Calculated properties

SevenNet-0 (machine-learned potential) run on magnesium metaphosphate [P-31m, No. 162] finished: lowest optical phonon at the zone centre (negative if imaginary) = 279.4 cm⁻¹
BEEF-vdW run on VLiSe3 [Cm, No. 8] finished: lowest optical phonon at the zone centre (negative if imaginary) = 65.59 cm⁻¹